DFT results

1. Ba2CaPt4Bi3 (space group P-4m2): r2SCAN+rVV10 electrons per atom (filled shells, Ba 5p) 6.0, band centre from the Fermi level (filled shells, Ba 5p) -13.80 eV, electrons per atom (filled shells, Pt 5d) 9.3, band centre from the Fermi level (filled shells, Pt 5d) -3.03 eV, electrons per atom (filled shells, Bi 6s) 1.8, band centre from the Fermi level (filled shells, Bi 6s) -11.40 eV
2. WMoTeSe2S (space group P3m1): r2SCAN+rVV10 electrons per atom (filled shells, W 5d) 5.1, band centre from the Fermi level (filled shells, W 5d) -2.98 eV, electrons per atom (filled shells, Mo 4d) 5.1, band centre from the Fermi level (filled shells, Mo 4d) -3.62 eV, electrons per atom (filled shells, Te 5s) 1.8, band centre from the Fermi level (filled shells, Te 5s) -11.45 eV
3. CsRh5Se8 (space group C2/m): r²SCAN electrons per atom (filled shells, Cs 5p) 6.0, band centre from the valence band top (filled shells, Cs 5p) -9.33 eV, electrons per atom (filled shells, Rh 4d) 8.0, band centre from the valence band top (filled shells, Rh 4d) -2.69 eV, electrons per atom (filled shells, Se 4p) 4.4, band centre from the valence band top (filled shells, Se 4p) -3.64 eV
4. VCrB4 (space group P6/mmm): r²SCAN electrons per atom (filled shells, V 3d) 3.9, band centre from the Fermi level (filled shells, V 3d) -3.20 eV, electrons per atom (filled shells, Cr 3d) 5.0, band centre from the Fermi level (filled shells, Cr 3d) -2.54 eV, electrons per atom (filled shells, B 2p) 2.6, band centre from the Fermi level (filled shells, B 2p) -5.90 eV